| Crystal | Space group | System | Functional | ΔE<sub>f</sub> [eV] |
|---|---|---|---|---|
| wurtz-stannite Cu<sub>2</sub>HgSiS<sub>4</sub> | - | neutral Cu-site vacancy, Cu-rich | r²SCAN | 0.5 |
| RbInO | C2/m | neutral In vacancy, In-rich | r²SCAN+rVV10 | 1.4 |
| B1 scandium nitride | - | neutral N-site vacancy, N-rich | r²SCAN | 3.3 |
| MgCdZnMnTi4O12 | P1 | neutral Ti vacancy, Ti-rich | r²SCAN+U | 10.4 |